Simulation summary

r2SCAN predicts that the (010) facet of ordered W0.5Mo0.5Si2 in No. 11 (t_film = 9.1 Å) (remark: doubtful: it includes the strain energy of another functional's geometry) has a specific surface energy of 2.3 J/m2.
EAM (force field) gives Ni5Ag2 in C2/m a lowest optical-branch frequency at the BZ center (negative for an imaginary mode) of 75.01 1/cm.
r2SCAN predicts that YScGeSiO7 in P1 (remark: doubtful) has a directionally averaged hole effective mass (harmonic mean) of 2.295 m_0.
PBEsol gives a neutral C vacancy (site 3 of 3) in Si2CGe in Pmm2 (32-atom cell, from the pure elements) (remark: doubtful) an E_form of 1.4 eV.
r2SCAN predicts that the (100) facet of NbSiAs in No. 129 (t_film = 5.3 Å) (remark: doubtful: it includes the strain energy of another functional's geometry) has a specific surface energy of 2.1 J/m2.
LDA gives CoRu15Ge8Si8 in No. 1 a highest spin moment of any atom of 0.617 Bohr magnetons.
HSE06 gives the (11-20) facet of ordered Sc0.25In0.25Al0.5N in No. 156 (t_film = 6.6 Å) a computed smallest direct gap of 2.572 eV.
GFN1-xTB (tight binding) gives AlGa3AsP3 in R3m an AlGa3P4–AlGa3As4 mixing energy (P-43m endmembers as reference) of -17.67 meV/atom.